DFT results

Task: estimate the PBE0-D3(BJ)//ωB97X-D3(BJ) result for the gas-phase dissociative ionization e⁻ + GaMe(tBu) → GaMe⁺ + tBu + 2 e⁻ (remark: not checked against measurements).
Answer: thermodynamic threshold (T = 0 K) 8.65 eV

Q: What does B2GP-PLYP-D3(BJ)//ωB97X-D3(BJ) give for the gas-phase dissociative electron attachment e⁻ + SeO2(OH) → SeO2 + OH⁻ (remark: not checked against measurements)?
A: The thermodynamic threshold (T = 0 K) is -0.90 eV.

Q: What does B2GP-PLYP-D3(BJ)//ωB97X-D3(BJ) give for the gas-phase dissociative electron attachment e⁻ + AlMe(SiH3) → Al(SiH3)⁻ + CH3 (remark: not checked against measurements)?
A: The thermodynamic threshold (T = 0 K) is 1.43 eV.

Task: estimate the r2SCAN-D4//ωB97X-D3(BJ) result for the electron-impact fragmentation of Ir(CO)$_{3}$ gas into the anion Ir(CO)$_{2}$⁻ and the cation CO⁺ (remark: not checked against measurements).
Answer: thermodynamic threshold (T = 0 K) 13.39 eV

Q: What does PBE0-D3(BJ)//ωB97X-D3(BJ) give for the gas-phase dissociative electron attachment e⁻ + ZnHMe → ZnH⁻ + CH3 (remark: not checked against measurements)?
A: The thermodynamic threshold (T = 0 K) is 2.25 eV.

Q: What does ωB97M-V//ωB97X-D3(BJ) give for the gas-phase dissociative ionization e⁻ + Pt(acac) → Pt⁺ + acac + 2 e⁻ (acac: acetylacetonato) (remark: not checked against measurements; far from the other functionals; includes a large, rough spin-orbit shift)?
A: The thermodynamic threshold (T = 0 K) is 11.47 eV.

Task: estimate the CCSD(T)//ωB97X-D3(BJ) result for the gas-phase ion-pair formation e⁻ + Ga(OEt) → Ga⁺ + OEt⁻ + e⁻ (remark: not checked against measurements).
Answer: thermodynamic threshold (T = 0 K) 8.46 eV

Q: What does B2GP-PLYP-D3(BJ)//ωB97X-D3(BJ) give for the gas-phase dissociative ionization e⁻ + CH2SiMe3 → CH3Si(CH2)CH3 + CH3⁺ + 2 e⁻ (parent molecule: trimethylsilylmethyl radical) (remark: not checked against measurements)?
A: The thermodynamic threshold (T = 0 K) is 12.03 eV.

Q: What does PBE0-D3(BJ)//ωB97X-D3(BJ) give for the gas-phase dissociative electron attachment e⁻ + SiMe2(OtBu) → SiMe2 + OtBu⁻ (remark: not checked against measurements)?
A: The thermodynamic threshold (T = 0 K) is 2.16 eV.

Task: estimate the ωB97M-V//ωB97X-D3(BJ) result for the gas-phase dissociative ionization e⁻ + ZnH(SMe) → Zn(SMe) + H⁺ + 2 e⁻ (remark: not checked against measurements).
Answer: thermodynamic threshold (T = 0 K) 16.80 eV

Q: What does r2SCAN-D4//ωB97X-D3(BJ) give for the electron-induced loss of a singly charged fluorine cation from gas-phase TeO$_{2}$F leaving neutral TeO$_{2}$ and 2 free electrons (remark: not checked against measurements)?
A: The thermodynamic threshold (T = 0 K) is 20.14 eV.

Task: estimate the PBE0-D3(BJ)//ωB97X-D3(BJ) result for the gas-phase dissociative ionization e⁻ + HfI(NMe2)2 → Hf(NMe2)2 + I⁺ + 2 e⁻ (remark: not checked against measurements; includes a large, rough spin-orbit shift).
Answer: thermodynamic threshold (T = 0 K) 14.25 eV

Task: estimate the r2SCAN-D4//ωB97X-D3(BJ) result for the gas-phase dissociative ionization e⁻ + TeH(NEtMe) → TeH + NEtMe⁺ (rearranged) + 2 e⁻ (remark: not checked against measurements).
Answer: thermodynamic threshold (T = 0 K) 6.79 eV

Task: estimate the PBE0-D3(BJ)//ωB97X-D3(BJ) result for F⁻ formation from gaseous WF$_{6}$ by electron-induced ion-pair dissociation, leaving WF$_{5}$⁺ (remark: not checked against measurements).
Answer: thermodynamic threshold (T = 0 K) 10.74 eV

Q: What does r2SCAN-D4//ωB97X-D3(BJ) give for the gas-phase dissociative ionization e⁻ + GeH3(iPr) → GeH2(iPr)⁺ + H + 2 e⁻ (remark: not checked against measurements)?
A: The thermodynamic threshold (T = 0 K) is 10.60 eV.

Task: estimate the PBE0-D3(BJ)//ωB97X-D3(BJ) result for the O-loss channel forming SeCl⁻ in DEA to gaseous SeOCl (remark: not checked against measurements).
Answer: thermodynamic threshold (T = 0 K) 1.61 eV

Q: What does r2SCAN-D4//ωB97X-D3(BJ) give for the gas-phase dissociative ionization e⁻ + Zr(NH2)2(NMe2) → Zr(NH2)(NMe2)⁺ + NH2 + 2 e⁻ (remark: not checked against measurements)?
A: The thermodynamic threshold (T = 0 K) is 9.98 eV.

Task: estimate the r2SCAN-D4//ωB97X-D3(BJ) result for the gas-phase dissociative ionization e⁻ + Mo(MeCp)2 → Mo(MeCp)⁺ + MeCp + 2 e⁻ (remark: not checked against measurements).
Answer: thermodynamic threshold (T = 0 K) 10.86 eV

Task: estimate the CCSD(T)//ωB97X-D3(BJ) result for the gas-phase dissociative ionization e⁻ + ReO(OMe) → ReO + OCH3⁺ (rearranged) + 2 e⁻ (remark: not checked against measurements; some of this molecule's thresholds have a large triples correction; a ground state's spin is unsure; lacks the spin-orbit correction).
Answer: thermodynamic threshold (T = 0 K) 11.77 eV

Task: estimate the PBE0-D3(BJ)//ωB97X-D3(BJ) result for the gas-phase dissociative ionization e⁻ + 1,3-C4F6 → CF2CFCFCF⁺ (rearranged) + F + 2 e⁻ (parent molecule: hexafluoro-1,3-butadiene).
Answer: thermodynamic threshold (T = 0 K) 12.40 eV

Task: estimate the B2GP-PLYP-D3(BJ)//ωB97X-D3(BJ) result for O⁻ formation from gaseous ReO$_{3}$Br by electron-induced ion-pair dissociation, leaving ReO$_{2}$Br⁺ (remark: not checked against measurements).
Answer: thermodynamic threshold (T = 0 K) 14.31 eV

Q: What does B2GP-PLYP-D3(BJ)//ωB97X-D3(BJ) give for the gas-phase dissociative ionization e⁻ + MeOCH2CH2OMe → CH3OCH2CH2O⁺ (as loosely held pieces) + CH3 + 2 e⁻ (parent molecule: 1,2-dimethoxyethane) (remark: this method's mean absolute error is over its lab check's limit)?
A: The thermodynamic threshold (T = 0 K) is 9.03 eV.

Q: What does r2SCAN-D4//ωB97X-D3(BJ) give for the F-loss channel forming CrO⁻ in DEA to gaseous CrOF (remark: not checked against measurements; a ground state's spin is unsure)?
A: The thermodynamic threshold (T = 0 K) is 4.42 eV.

Q: What does PBE0-D3(BJ)//ωB97X-D3(BJ) give for the gas-phase ion-pair formation e⁻ + Bi(SH)2 → Bi(SH)⁺ + SH⁻ + e⁻ (remark: not checked against measurements)?
A: The thermodynamic threshold (T = 0 K) is 7.63 eV.

Q: What does ωB97M-V//ωB97X-D3(BJ) give for the Br-loss channel forming RhBr⁻ in DEA to gaseous RhBr$_{2}$ (remark: not checked against measurements)?
A: The thermodynamic threshold (T = 0 K) is 0.79 eV.

Task: estimate the ωB97M-V//ωB97X-D3(BJ) result for the gas-phase dissociative ionization e⁻ + AlMe(SiH3) → Al(SiH3) + CH3⁺ + 2 e⁻ (remark: not checked against measurements).
Answer: thermodynamic threshold (T = 0 K) 11.71 eV

Q: What does ωB97M-V//ωB97X-D3(BJ) give for the electron-induced loss of a singly charged sulfur cation from gas-phase WO$_{2}$S leaving neutral WO$_{2}$ and 2 free electrons (remark: not checked against measurements; spin-contaminated)?
A: The thermodynamic threshold (T = 0 K) is 14.69 eV.

Task: estimate the PBE0-D3(BJ)//ωB97X-D3(BJ) result for the gas-phase dissociative ionization e⁻ + GaCl2(dmae) → GaCl(dmae) + Cl⁺ + 2 e⁻ (dmae: 2-dimethylaminoethoxo) (remark: not checked against measurements).
Answer: thermodynamic threshold (T = 0 K) 17.46 eV

Q: What does PBE0-D3(BJ)//ωB97X-D3(BJ) give for the electron-induced loss of a singly charged fluorine cation from gas-phase NiF$_{3}$ leaving neutral NiF$_{2}$ and 2 free electrons (remark: not checked against measurements)?
A: The thermodynamic threshold (T = 0 K) is 19.37 eV.

Q: What does PBE0-D3(BJ)//ωB97X-D3(BJ) give for Cl⁻ formation from gaseous B(SiCl$_{3}$)Cl$_{2}$ by electron-induced ion-pair dissociation, leaving B(SiCl$_{3}$)Cl⁺ (remark: not checked against measurements)?
A: The thermodynamic threshold (T = 0 K) is 8.88 eV.

Task: estimate the B2GP-PLYP-D3(BJ)//ωB97X-D3(BJ) result for the gas-phase dissociative electron attachment e⁻ + SeO2(OH)2 → SeO2(OH) + OH⁻ (remark: not checked against measurements).
Answer: thermodynamic threshold (T = 0 K) 1.04 eV

Q: What does CCSD(T)//ωB97X-D3(BJ) give for the gas-phase dissociative electron attachment e⁻ + SOF2 → SOF⁻ + F (remark: not checked against measurements)?
A: The thermodynamic threshold (T = 0 K) is 2.63 eV.